First-principles data

With r2SCAN meta-GGA, we obtain for Fe4CoIr [C2/m] a states at the Fermi level per eV per atom of its element (Fe 3d) of 0.46, a states at the Fermi level per eV per atom of its element (Co 3d) of 0.20 and a states at the Fermi level per eV per atom of its element (Ir 5d) of 0.28. With r2SCAN+rVV10, we obtain for LaY₄Te₆ [No. 63] a field gradient Vzz (La) of 11.7 ×10²¹ V/m², a field gradient's asymmetry (La) of 0.82, a quadrupole coupling size (La) of 58.1 MHz and a highest NQR line (La) of 11.6 MHz. With r2SCAN+U, we obtain for Tl₂ZnNiF₆ [No. 123] an electrons per atom (filled shells, Ni 3d) of 8.1, a band centre from the valence band top (filled shells, Ni 3d) of -2.60 eV, an electrons per atom (filled shells, F 2p) of 5.7 and a band centre from the valence band top (filled shells, F 2p) of -3.38 eV. Calculations on KB₂₁H₁₈ [No. 5] with HSE06 hybrid DFT yield a calculated least direct gap of 5.44 eV and a calculated band gap with spin-orbit coupling of 5.42 eV. Calculations on Na₃HoBr₆ [No. 146] with r2SCAN+rVV10 yield an electron effective mass of 3.60 m_e. With r2SCAN meta-GGA, we obtain for ZrIrZn₂ [No. 59] an electrons per atom (filled shells, Zr 4d) of 3.5, a band centre from the Fermi level (filled shells, Zr 4d) of -2.59 eV, an electrons per atom (filled shells, Ir 5d) of 8.2, a band centre from the Fermi level (filled shells, Ir 5d) of -2.82 eV, an electrons per atom (filled shells, Zn 3d) of 9.9 and a band centre from the Fermi level (filled shells, Zn 3d) of -7.48 eV. Calculations on Ti₈CrGa₂ [No. 71] with r2SCAN meta-GGA yield an electrons per atom (filled shells, Ga 4p) of 2.8 and a band centre from the Fermi level (filled shells, Ga 4p) of -2.43 eV. Calculations on Ba₂In₃Ge [No. 8] with r2SCAN meta-GGA yield a plasma frequency of 2.51 eV, a rms Fermi velocity of 4.44 ×10⁵ m/s, a resistivity times mean free path of 36.2 ×10⁻¹⁶ Ω m², a lowest plasma frequency of 1.85 eV, a highest plasma frequency of 3.11 eV and a resistivity times mean free path along best axis of 25.3 ×10⁻¹⁶ Ω m². With r2SCAN meta-GGA, we obtain for Mn₃ZnCN [No. 164] (remark: metallic, and in good metals electrons carry most of the heat) a bulk over shear modulus of 1.39, a longitudinal sound speed of 6.45 km/s, a transverse sound speed of 3.91 km/s, a mean sound speed of 4.32 km/s, a Debye temperature of 583 K and a minimum lattice thermal conductivity of 1.6 W/(m K). Calculations on AgAu₅Zn₈ [No. 82] with r2SCAN meta-GGA yield a formation energy of -0.12 eV/atom. With r2SCAN meta-GGA, we obtain for WMoC [No. 14] a mean Bader charge (W) of 0.86 e, a mean Bader charge (Mo) of 0.81 e and a mean Bader charge (C) of -1.67 e. With r2SCAN meta-GGA, we obtain for Y₂Pd₃Si₂ [No. 12] a volume of 18.1 Å³/atom.